HSE06 ΔSCF gives a Ga atom (bonded to 3 N at 1.97 to 2.07 Å and 1 Ga at 2.65 Å; 1.9 Å from the defect's centre; 4.5 Å into the GaN from the interface) (the higher in binding energy of 2 such) at an N vacancy (charge -1; 3.4 Å into the GaN from the interface) in a stack of SiO2 on (1-100) GaN (remark: atoms' shifts narrowly missed their lab check; one small model of the interface) a Ga 2p BE shift (reference: mean line position inside defect-free GaN) of -0.89 eV. r²SCAN with half a core hole gives an O atom (neighbours Zn at 1.96 Å (which has 4 O), In at 2.15 Å (5 O), In at 2.27 Å (6 O), In at 2.33 Å (6 O); 2.14 Å from the defect) at an O vacancy (charge +2; the missing O was bonded to 2 In and 2 Zn; nearest metals Zn at 2.2 Å, In at 2.3 Å, In at 2.5 Å, Zn at 2.5 Å and In at 3.4 Å) in a-InGaZnO (In:Ga:Zn = 10:1:1) (remark: such values missed their lab check; a learned potential made the glass) a change in oxygen K-edge X-ray absorption onset energy from that of the same atom without the defect of -0.31 eV and a centre-of-gravity shift of the O K-edge absorption spectrum with respect to the same atom in the defect-free cell of -0.49 eV. r²SCAN+rVV10 predicts that an unsupported (101) nanosheet comprising 6 cationic layers of t-HfO2 (P42/nmc) (indexed on a 3.6 × 3.6 × 5.2 Å cell, bare, doped with 2 Sm for Hf and 1 O vacancy per 45 Å² cell, dopants in the second cation layer) (remark: not checked against measurements; the doped film is only metastable) has a dopant-induced mean bond-vector change of cation layer 1 (layers counted from the face near the dopants) of 0.52 Å, a dopant-induced mean bond-vector change of cation layer 2 (layers counted from the face near the dopants) of 0.37 Å, a dopant-induced mean bond-vector change of cation layer 3 (layers counted from the face near the dopants) of 0.15 Å, a dopant-induced mean bond-vector change of cation layer 4 (layers counted from the face near the dopants) of 0.07 Å, a dopant-induced mean bond-vector change of cation layer 5 (layers counted from the face near the dopants) of 0.04 Å and a dopant-induced mean bond-vector change of cation layer 6 (layers counted from the face near the dopants) of 0.02 Å. PBEsol predicts that the band of the antisymmetric Hf-Cl stretch of Cl bonded to Hf (one mode per cell) at the reacting site after the step Y-O-H* + HfCl4 → Y-O-HfCl3* + HCl (earlier: YCp3 binds at O-H and loses Cp as CpH, then H2O replaces the grafted group's Cp with OH, releasing CpH (twice)) on (101) surface of α-cristobalite SiO2 with 4.9 Q³ silanols/nm² (1.6 nm² cell) (remark: not checked against measurements; another conformer than in r2SCAN+rVV10; one OH had gained or lost an atom beforehand, which the equation doesn't show; the product may have lower forms; less sure, as it couples to atoms that were held) has an IR intensity per cell with the field normal to the surface of 4.2 km/mol. LAK with a full core hole on r²SCAN geometries gives a hydroxyl's O at interstitial H (charge +1) in non-crystalline InGaZnO4 formed by cooling at 270 kelvin per picosecond (remark: such values missed their lab check; a learned potential made the glass; some sites include a lasting rearrangement of the glass) an O K-edge absorption onset shift relative to the same atom without the defect, maximum over 36 sites of 2.70 eV, a 1σ spread in the O K-edge onset shift across 36 sites of 0.42 eV, an O K-edge onset shift relative to the same atom without the defect, averaged over the 7 sites bonded to 2 In and 1 Zn of 1.95 eV, an O K-edge onset shift relative to the same atom without the defect, averaged over the 4 sites bonded to 1 In and 1 Ga of 2.12 eV, a mean O K-edge threshold shift with respect to the defect-free structure at the same site, 6 sites bonded to 1 In, 1 Ga and 1 Zn of 1.95 eV and an O K-edge onset shift relative to the same atom without the defect, averaged over the 6 sites bonded to 1 In and 2 Zn of 1.84 eV. LAK with a full core hole on r²SCAN geometries gives an O atom (neighbours Ga at 1.81 Å (which has 4 O), Ga at 1.89 Å (6 O), Zn at 2.05 Å (5 O)) in a-InGaZnO (In:Ga:Zn = 1:4:1) (defect-free, quenched sample 8, 1 eV broadening, energy scale calibrated to ZnO's measured peak) (remark: such values missed their lab check; a learned potential made the glass) an oxygen K-edge XAS onset (0.25 Mb cross-section threshold) of 532.47 eV, an O K-edge XAS centroid (528–548 eV) of 539.05 eV, a position of the 1st of 3 absorption peaks at the O K edge of 534.9 eV, an energy of the 2nd of 3 maxima in the oxygen K-edge X-ray absorption spectrum of 540.9 eV and a photon energy at the 3rd of 3 O K-edge absorption maxima of 544.1 eV. r²SCAN+rVV10//rev-vdW-DF2 predicts that Ru(dmpd)2 adsorbed on Ru(10-15) precovered with 5.9 O per nm² (1.69 nm² cell, dmpd: 2,4-dimethylpentadienyl) (remark: the same calculation in rev-vdW-DF2 missed its lab check on clean surfaces; the layer rearranges into a higher form than its reference, and a lower one may exist; an adsorbed state may be short-lived; the search may have missed a lower arrangement of the layer; it binds differently on the clean surface) has an adsorption energy penalty vs. the clean surface (positive = weaker binding) of 1.95 eV. r²SCAN+rVV10 predicts that NaCl-type Zn0.67Mg0.33O with Ge on 4.17% of cation sites, compensated by 4.17% cation-site vacancies (stress-free, one quasi-random Zn28Mg16Ge2O48 cell) has an effective CN of O of 5.6 and a mean bond length around O of 2.097 Å.